First-principles data

Crystal & Symmetry & System & Functional & Remark & Specific surface energy [J/m^2] & measured \\
\hline
zinc tin nitride & Pca2$_{1}$ & (100) surface plane, t$_{film}$ = 8.9 Å & PET-MAD-S 1.6 (machine-learned potential) & - & 1.36 & - \\
PtPdGeSi & Pmn2$_{1}$ & (100) surface plane, t$_{film}$ = 3.6 Å & optB88-vdW & doubtful: it includes the strain energy of another functional's geometry & 1.11 & - \\
shcherbinaite (divanadium pentoxide) & - & (010) surface plane, t$_{film}$ = 5.8 Å & PET-MAD-S 1.6 (machine-learned potential) & - & 0.73 & - \\
FeNiB$_{2}$ & Pmn2$_{1}$ & (100) surface plane, t$_{film}$ = 7.7 Å & PET-OMat-S (machine-learned potential) & - & 2.79 & - \\
Ag$_{2}$In$_{3}$ & P$\bar{3}$m1 & (10$\bar{1}$0) surface plane, t$_{film}$ = 12.2 Å & PET-OMat-S (machine-learned potential) & - & 0.53 & - \\
CuCrS2 & R3m & (11-20) surface, 6.9 Å film & DFT (r2SCAN) & - & 0.75 & - \\
In & P63/mmc & (0001) surface, 13.8 Å film & PBEsol+D3(BJ) & - & 0.80 & In (I4/mmm): mean surface energy = 0.63 J/m² (generally measured just below melting point) \\
SnO2 & P3121 & (0001) surface, 6.3 Å film & DFT (PBE) & doubtful: it includes the strain energy of another functional's geometry & 1.00 & - \\
HfTiSi$_{2}$ & P2$_{1}$/m & (010) surface plane, t$_{film}$ = 7.4 Å & DFT (PBE) & - & 1.84 & - \\
rock-salt lanthanum monosulphide & Fm$\bar{3}$m & (001) surface plane, t$_{film}$ = 5.8 Å & DFT (PBEsol) & - & 0.66 & - \\
Rh & Fm-3m & (111) surface, 6.6 Å film & DFT (PBEsol) & doubtful: it includes the strain energy of another functional's geometry & 2.40 & - \\
In$_{5}$P$_{2}$As$_{2}$Sb & I$\bar{4}$m2 & (100) surface plane, t$_{film}$ = 6.5 Å & MACE-MPA-0+D3(BJ) (machine-learned potential) & - & 0.67 & - \\
KCO$_{2}$ & Pbam & (010) surface plane, t$_{film}$ = 16.6 Å & DFT (PBE) & - & 1.38 & - \\
HfVO$_{4}$ & Cmmm & (010) surface plane, t$_{film}$ = 6.7 Å & PET-OMat-S (machine-learned potential) & - & 0.67 & - \\
In$_{2}$Ga$_{2}$AlAs$_{5}$ & Cm & (010) surface plane, t$_{film}$ = 8.2 Å & PW91 & doubtful: it includes the strain energy of another functional's geometry & 0.56 & - \\
Ge$_{5}$Si$_{3}$C$_{2}$ & Cm & (010) surface plane, t$_{film}$ = 5.5 Å & DFT (LDA) & doubtful: it includes the strain energy of another functional's geometry & 1.09 & - \\
barium carbonate & C2/m & (100) surface plane, t$_{film}$ = 13.5 Å & DFT (PBEsol) & - & 0.36 & - \\
Li$_{3}$Al$_{2}$GaO$_{6}$ & C2/m & (010) surface plane, t$_{film}$ = 12.8 Å & PET-OMat-S (machine-learned potential) & - & 1.85 & - \\
Ta$_{2}$VC$_{3}$ & Immm & (001) surface plane, t$_{film}$ = 9.3 Å & PET-OMat-S (machine-learned potential) & - & 2.95 & - \\
lithium indium ditelluride & P3m1 & (11$\bar{2}$0) surface plane, t$_{film}$ = 6.8 Å & DFT (LDA) & doubtful: it includes the strain energy of another functional's geometry & 0.38 & - \\
Fe3CoPdNi & Amm2 & (010) surface, 5.5 Å film & EAM (force field) & - & 1.72 & - \\
PbSnSe$_{2}$ & P4/nmm & (100) surface plane, t$_{film}$ = 8.7 Å & SCAN & doubtful: it includes the strain energy of another functional's geometry & 0.24 & - \\
IrO2 & P42/mnm & (001) surface, 4.7 Å film & MACE-MPA-0 (machine-learned potential) & - & 2.08 & - \\
PbBi & P4/mmm & (110) surface, 12.5 Å film & DFT (PBE) & - & 0.32 & - \\